DFT results

When Rb2LiCrH6 (P-3m1, no. 164) is calculated with MS2, the largest spin moment on one atom is 2.657 μB.

When Ca2AlCrF10 (P-1, no. 2) is calculated with N12, the largest spin moment on one atom is 2.752 μB.